At the HSE06-D3(BJ)//r²SCAN+rVV10 level, the reaction O-SiH(NMe2)2* + H → O-Si(NMe2)2* + H2 (hydrogen abstraction by a radical; following O-H* + SiH(NMe2)3 → O-SiH(NMe2)2* + HNMe2; the grafted Si is bonded to one O of the surface) on α-cristobalite SiO₂(101) with single silanols (one OH per surface Si) at 4.9 per nm² (1.63 nm² cell) (remark: not checked against measurements) shows a reactant adsorption energy (negative if bound) of 0.06 eV, a reaction energy from separated reactants to separated products of -0.40 eV, a reaction energy excluding product desorption (separated reactants to adsorbed products) of -0.46 eV and a desorption energy of the gaseous product of 0.06 eV.
According to DFT-r2SCAN, an O atom (bonded to 2 In, 1 Ga and 1 Zn; 3.99 Å from the defect) at interstitial H (charge -1; as a hydroxyl; nearest metals Zn at 2.2 Å, Ga at 2.2 Å, Ga at 2.6 Å, Zn at 2.8 Å and In at 3.1 Å) in InGaZnO₄ (amorphous) (remark: not checked against measurements; a learned potential made the glass; metals trap two of the electrons, and in HSE06 such forms are almost never as stable as charge +1; includes a lasting rearrangement of the glass; without the cell's charged background, about 0.2 eV higher per unit of positive charge; with the core hole its sign may differ) has an initial-state O 1s core-level binding energy shift relative to the O average in the defect-free film of 0.20 eV and a defect-induced initial-state shift in the O 1s binding energy of the same atom of -0.05 eV.